First-principles data

At the vdW-DF3-opt2 level, triclinic C12H10Cl2HgN2O4 (space group P-1, #2) shows a calculated minimum vertical band gap of 2.296 eV.
According to HLE16, monoclinic C4H4N6S2 (space group C2/c, #15) has a calculated minimum vertical band gap of 3.626 eV.
At the DD-RSH-CAM level, carbon dioxide phase I (at a pressure of 3 GPa) shows a calculated minimum vertical band gap of 12.45 eV.
According to r²SCAN+D3(BJ), triclinic nitrogen dioxide (NO2) (space group P-1, #2) (at a pressure of 6 GPa) has a calculated minimum vertical band gap of 2.373 eV.
According to LDA, rhombohedral CdPb3S2Se2 (space group R3m, #160) has a calculated minimum vertical band gap of 0.451 eV.
According to LDA, monoclinic NaP3O8 (space group C2/m, #12) (-3% [001] uniaxial strain) has a calculated minimum vertical band gap of 4.831 eV.
According to MVS, Sr2Ca2SiGe (space group Imma) (+3% biaxial strain in the (001) plane) has a calculated minimum vertical band gap of 1.217 eV.
According to HSE06+D3(BJ), triclinic C6H6N4O2 (space group P-1, #2) ((100) plane strained biaxially by +1%) has a calculated minimum vertical band gap of 3.987 eV.
According to HSE06, orthorhombic VTaSr4N2O6 (space group Amm2, #38) has a calculated minimum vertical band gap of 2.441 eV and a 50th-percentile optical transition energy of 7.800 eV.
According to r²SCAN, MgGaAlSe2TeS (space group P1) has a calculated minimum vertical band gap of 2.462 eV.
At the rev-vdW-DF2 level, GeBi2Sb2Te7 (space group P-3m1) (-2.25% uniaxial strain along [11-20], other dimensions held) (remark: doubtful: the gap is so narrow that the bands may be crossed or inverted) shows a calculated minimum vertical band gap of 0.144 eV.
According to CAM-B3LYP, trigonal GaIn7Se4S4 (space group P3m1, #156) (+1.5% [0001] uniaxial strain) has a calculated minimum vertical band gap of 3.891 eV.
At the HSE06+D3(BJ) level, trigonal InSbSSe2 (space group P3m1, #156) (+1% [11-20] uniaxial strain) shows a calculated minimum vertical band gap of 0.887 eV, a directionally averaged hole effective mass (harmonic mean) of 0.511 m0 and a 50th-percentile optical transition energy of 3.688 eV.
At the PBE0 level, monoclinic C4H10N2S4 (space group P2_1/c, #14) (at a pressure of 2 GPa) shows a calculated minimum vertical band gap of 2.183 eV.
According to QSGW, trigonal AlInSbAs (space group P3m1, #156) has a calculated minimum vertical band gap of 0.937 eV.
According to DD-r²SCANH, tetragonal MoBaSe4 (space group I4_1/a, #88) has a calculated minimum vertical band gap of 1.500 eV.
According to HSE06, δ-vanadyl phosphate (-1% [001] uniaxial strain) has a calculated minimum vertical band gap of 3.427 eV and a directionally averaged hole effective mass (harmonic mean) of 4.041 m0.
At the OFR2 level, monoclinic C6H8N2O2 (space group P2_1/c, #14) shows a calculated minimum vertical band gap of 2.313 eV.
According to M11, Zn2SnSiW2O12 (space group P-3) has a calculated minimum vertical band gap of 9.572 eV.
According to r²SCANh, trigonal Ga4P2AsSb (space group P3m1, #156) ((0001) plane strained biaxially by +1.5%) has a calculated minimum vertical band gap of 0.300 eV.
According to TM, Ta3V3N10 (space group Amm2) (+0.5% biaxial strain in the (001) plane) has a calculated minimum vertical band gap of 0.630 eV.
At the GFN1-xTB (tight binding) level, orthorhombic MgCu2Cl4 (space group Aem2, #39) (at a pressure of 1.5 GPa) shows a calculated minimum vertical band gap of 1.367 eV.
According to evGW0@r²SCAN, triclinic C2H18HgN2O12S2 (space group P-1, #2) (at a pressure of 1 GPa) has a calculated minimum vertical band gap of 7.098 eV.
According to r²SCAN, monoclinic Ti3HfO8 (space group Cm, #8) ((100) plane strained biaxially by +2%) has a calculated minimum vertical band gap of 2.994 eV.
According to r²SCAN, R-niobium pentoxide (+2.4% [001] uniaxial strain) has a calculated minimum vertical band gap of 3.421 eV. Experiment gives unstrained Nb2O5 (orthorhombic, Pbam) a band gap of 3.5 eV.
At the GW (G0W0@r²SCAN) level, rhombohedral ZrAl2BaO6 (space group R32, #155) (lattice fixed to that of BaAl2TiO6) shows a calculated minimum vertical band gap of 4.838 eV.
At the HSEsol level, tetragonal PbCdTl2S4 (space group I-42m, #121) shows a calculated minimum vertical band gap of 1.426 eV and a directionally averaged hole effective mass (harmonic mean) of 0.523 m0.
At the B1WC level, orthorhombic YBO2Se (space group Cmc2_1, #36) (-1.2% [010] uniaxial strain) shows a calculated minimum vertical band gap of 3.874 eV.
According to PBEsol, LaY3Ge2Mo2O16 (space group C2) (-1.5% biaxial strain in the (010) plane) has a calculated minimum vertical band gap of 2.315 eV.
At the HSE06 level, cubic YbKBr3 (space group Pm-3m, #221) (remark: 4f levels left out) shows a calculated minimum vertical band gap of 5.362 eV, a Voigt–Reuss–Hill shear modulus of 11.63 GPa, a polycrystalline Young's modulus (Hill) of 29.81 GPa, a stiffness matrix element C11 of 53.13 GPa, a stiffness matrix element C12 of 7.55 GPa and a stiffness matrix element C44 of 7.15 GPa.
At the HSE06 level, Be8CoIrAl2 (space group P-4m2) (+1% uniaxial strain along [100], other dimensions held) (remark: doubtful: the k-points may have missed a band edge, or a crossing of bands) shows a calculated minimum vertical band gap of 0.925 eV.
According to HSE06+D3(BJ), monoclinic ZrSeTe (space group C2/m, #12) (remark: doubtful) has a calculated minimum vertical band gap of 0.508 eV.